DFT results

2H-AlN, Si atom occupying an Al lattice site complexed with a N vacancy defect, charge -1, spin 1/2, about Cs symmetry, nucleus: N with 4 Al at 1.86 to 1.93 Å, 3.52 Å from the atom with the most spin, mean of 2 alike by r²SCAN on HSE06 geometries → e²Qq/h (¹⁴N) -0.23 MHz, Voronoi atomic spin population ρ 0.058 electrons